Calculated properties

Compound	Symmetry	Case	Method	Result
AlNiPtTi	No. 216	-	optB88-vdW	volume 14.2 Å3/atom
CdSSe2Zn2	No. 119	-	mBEEF	directional harmonic mean hole mass ⟨1/mh*⟩⁻¹ 0.348 mₑ
ScZrTaO6	P42nm	-1.2% biaxial strain in the (001) plane	HSE06	volume 11.9 Å3/atom
Ag2AuRbS2	No. 12	-0.8% (010) biaxial strain	PBEsol	volume 27.2 Å3/atom
AgHSe	No. 39	-	r2SCAN+D3(BJ)	CBM effective mass 0.33 mₑ
orthorhombic Cu2GeSe3	Imm2	-	SG4	mean density of states in a window of roughly ±0.2 eV centred on EF 0.152 states/eV per atom
Hg2MgO4Zn	No. 8	-	PBEsol	volume 14.3 Å3/atom
MgZnSSe	R3m	at 0.5 GPa	PBEsol	calculated minimum direct band gap 1.582 eV